Calculated properties

Calculations on Mo2PbCaO8 (I-4, No. 82) with PBEsol yield a hole mass (harmonic mean over directions) of 1.859 m_e, a shear modulus (Hill average) of 31.32 GPa, a Young's modulus (Hill average) of 82.81 GPa, a highest zone-centre vibration of the computed cell of 855.4 cm⁻¹, an energy of mixing from CaMoO4 and PbMoO4 in the I41/a structure of 8.949 meV/atom and a Poisson's ratio (Hill average) of 0.322.